First-principles data

Calculations on a Ga dangling bond (two As and one O neighbours) near the interface of Al2O3 on Ga-terminated GaAs(001) (0.8 Å into the GaAs from interface 1, the upper cation-terminated (001) face of GaAs against Al2O3, total charge 0, reaction: among the atoms of Ga-H + HF, a step that breaks Ga-H, Al-O, Al-O, O-Al and F-H and forms Ga-O, O-Al, O-Al, Al-F, Al-F, Al-O, Al-O and H-H) with HSE06 (remark: one path at one site in one model; a more direct path may be much lower; the start was held apart, and is no minimum; a doubtful saddle; no saddle lies above both ends; not checked against measurements) yield a barrier for the forward reaction of 0.00 eV. With HISS, we obtain for V_O near the interface of m-HfO2 (001) over amorphous SiO2 (0.5 Å into the monoclinic HfO2 from interface 2, total charge 0, reaction: the O vacancy + H2 → 2 H on its cations) (remark: one path at one site in one model; the start is hardly a minimum; not checked against measurements) a barrier for the forward reaction of 0.04 eV and an energy of reaction (final minus initial state) of -2.55 eV. With HSE06, we obtain for an O vacancy near the interface of SiO2 on the polar faces of GaN (1.2 Å into the amorphous SiO2 from interface 1, the Ga face, (0001), of GaN against SiO2, total charge +2, reaction: H in the O vacancy + H on a nearby anion → the vacancy + H2) (remark: one path at one site in one model; not checked against measurements) a barrier for the forward reaction of 0.61 eV, a reverse energy barrier of 0.70 eV and an energy of reaction (final minus initial state) of -0.09 eV.